Computed values

r²SCAN run on Mg5ZnO6 (P-4m2, no. 115), (110) surface, d_slab = 4.0 Å finished: valence band maximum below the vacuum level = 4.7 eV
HISS run on Ta5Mo (P4/mmm, no. 123) finished: N(E) within ~0.2 eV of EF = 0.887 states/eV per atom
GGA-PBEsol run on Au14CuIn (Amm2, no. 38) finished: N(E) within ~0.4 eV of EF = 0.298 states/eV per atom
HISS run on HNiOCl (Cm, no. 8), substitutional Au on the Ni site (AuNi), substitution level 1/9 (remark: doubtful) finished: calculated largest eigenvalue gap in the neighborhood of the Fermi level = 2.893 eV
r2SCAN+D3(BJ)-ATM run on MgCdZn8Te10 (P1, no. 1), neutral vacant Te site (VTe) (site 9 of 10), 40-atom host supercell, chemical potentials taken from the elemental phases finished: defect formation enthalpy ΔHf = 3.4 eV
vdW-DF-cx run on TiZrTaSe6 (R3, no. 146), freestanding sheet, 1L nanosheet (remark: doubtful) finished: N(E) within ~0.2 eV of EF = 0.474 states/eV per atom
r²SCAN run on Pd3In (Pmmn, no. 59), substitutional Hg on the In site (HgIn), substitution level 1/8 finished: substitution energy = 1.3 eV
r2SCAN+SOC run on Mg2ZnHgF4 (P2/m, no. 10) (remark: doubtful: it includes the strain energy of another functional's geometry) finished: ΔH_mix relative to MgHgF2 (R-3m) and MgZnF2 (R-3m) = -4.021 meV/atom
GGA-PBEsol run on MgZnS2 (Pmn2_1, no. 31), substitutional Cd on the Zn site (CdZn), substitution level 1/16 finished: substitution energy = 0.4 eV
r2SCAN+SOC run on AuCu2GeTe4 (I-42m, no. 121), neutral vacant Cu site (VCu), 32-atom host supercell finished: N(E) within ~0.4 eV of EF = 0.477 states/eV per atom
r²SCAN run on ZrSe2Br2 (P-1, no. 2) finished: harmonic average of the effective mass of holes over crystal directions = 1.708 mₑ
r²SCAN run on Zr4Co7Ge6 (Im-3m), neutral Co vacancy (4-fold site), 34-atom cell, from the pure elements finished: defect formation enthalpy ΔHf = 1.4 eV
r²SCAN run on LaYSc6 (P-6m2, no. 187), neutral La-on-Sc antisite (LaSc) (site 2 of 2), 24-atom host supercell finished: average nearest-neighbor outward relaxation at the defect site = 0.052 Å, maximum displacement of a host atom from its unrelaxed position = 0.088 Å
r2SCAN+SOC run on Ca2VIr3 (P6_3/mmc, no. 194), substitutional Ti on the vanadium site (Ti_V), substitution level 1/6 finished: N(E) within ~0.4 eV of EF = 0.732 states/eV per atom
HSE run on Nb7Mo (I4/mmm), (100) surface, 4.6 Å film finished: electron work function = 4.5 eV
rVV10 run on Fe2Ga2S5 (P-3m1, no. 164) (remark: not the ground state) finished: mean atomic volume = 19 Å3/atom